We ran rev-vdW-DF2 on the band of the symmetric Si-C stretch of CH3 bonded to Si (mixed with the symmetric Si-O stretch of O bonded to two Si; one mode per cell) at the reacting site after the step O-H* + SiMe3(NMe2) → O-SiMe3* + HNMe2 on α-quartz SiO₂(101̄0) with 7.6 vicinal silanols per nm² (1.3 nm² cell) (remark: such values missed their lab check in r2SCAN+rVV10; the product may have lower forms; less sure, as it couples to atoms that were held) and found that its ν̃_harm is 575 cm^-1.